When B2 CoFe (Pm-3m) (biaxially strained by -2% in the (001) plane) is calculated with SevenNet-l3i5 (machine-learned potential), the frequency of the lowest Γ-point optical mode (negative values denote imaginary frequencies) is 175.2 cm-1.